First-principles data

The hydrogen interstitial complexed with oxygen at the phosphorus position in ZB indium(III) phosphide (charge +1, spin 1/2, about C3v symmetry, nucleus: P with 4 In at 2.55 to 2.59 Å, 4.11 Å from the atom with the most spin, mean of 6 alike) was studied in HSE06 (remark: this charge is never the stable one; the isotropic part lacks core polarization), where its ³¹P HFC Axx (principal value of smallest magnitude) equals 0.06 MHz, its median-magnitude eigenvalue of A(³¹P) equals -0.06 MHz and its strongest principal phosphorus-31 hyperfine coupling equals 8.70 MHz.